DFT-HSE06 predicts that Ir on Al's site in GaAl7N8 (space group Cm) (an ordered alloy, on the 4b site with 4 N neighbours at a mean 1.89 Å) has a nearest-neighbour distance d<sub>NN</sub> of Ir (neighbour: N), charge -1 of 2.10 angstrom, an iridium displacement from the lattice site in the -1 charge state of 0.12 angstrom, a nearest-neighbour distance d<sub>NN</sub> of Ir (neighbour: N), charge -2 of 1.99 angstrom, an iridium displacement from the lattice site in the -2 charge state of 0.44 angstrom, a nearest-neighbour distance d<sub>NN</sub> of Ir (neighbour: N), charge -3 of 2.07 angstrom and an iridium displacement from the lattice site in the -3 charge state of 0.57 angstrom.